First-principles data

Formula  Symmetry  System  Method  Remark  Result
Pb2CuS3  Immm, orthorhombic  -  hybrid DFT (HSE06)  -  volume 23.1 Å³ per atom
Ga3BP4  R3m  +2% uniaxial strain along [0001]  DFT (r2SCAN)  -  lowest optical phonon at the zone centre (negative if imaginary) 74.64 cm⁻¹
HfZrVN3  P3m1  on the lattice of HfZrTiN3  hybrid DFT (HSE06)  -  calculated band gap 0.00 eV
CoPt7Ge2  Cm  -  DFT (r2SCAN)  -  volume 15.9 Å³ per atom
NaScPb2O6  R3  +1% biaxial strain in the (10-10) plane, other dimensions held  DFT (PBEsol)  doubtful  mean electronic relative permittivity 6.536; long-wavelength refractive index (mean over directions) 2.557
gallium(III) selenide  Pnma, orthorhombic  on the lattice of Sb2Se3  rVV10  -  lowest optical phonon at the zone centre (negative if imaginary) -50.34 cm⁻¹
Ga3NPAs  P3m1  at 5 GPa  DFT (PBEsol)  doubtful  Drude plasma energy (along c) 1.196 eV; resistivity times mean free path, ρλ (along c) 146.1 10⁻¹⁶ Ω m²
LiAg3O2  Amm2, orthorhombic  -  HISS  -  hole mass (harmonic mean over directions) 0.691 m_e; highest zone-centre vibration of the computed cell 596.3 cm⁻¹